At the r2SCAN level, vacancy-mediated migration of Ge in cubic Ni3Si (space group Pm-3m) (starting from Ge on Ni's site and a vacancy of Ni, whose lowest pair has Ge moved to Si's site) (remark: this method missed its lab check; an upper bound) shows an activation energy of diffusion at a fixed vacancy concentration of 0.82 eV.
At the optB86b-vdW on r2SCAN geometries level, K migration by the vacancy mechanism in Ni2Al3 (space group P-3m1) (on Ni's site, paired with a vacancy of Ni) (remark: the same calculation in r2SCAN missed its lab check; an upper bound) shows an activation energy of diffusion at a fixed vacancy concentration of 0.53 eV.
According to optB86b-vdW on r2SCAN geometries, vacancy-mediated migration of Mg in hexagonal TaN (space group P-62m) (on Ta's site, paired with a vacancy of Ta) (remark: the same calculation in r2SCAN missed its lab check; may not be converged with the cell's size) has an activation energy of diffusion at a fixed vacancy concentration of 4.35 eV.
At the r2SCAN level, vacancy-mediated migration of Hf in hexagonal NbN (space group P-6m2) (on Nb's site, paired with a vacancy of Nb) (remark: this method missed its lab check) shows an activation energy of diffusion at a fixed vacancy concentration of 2.74 eV.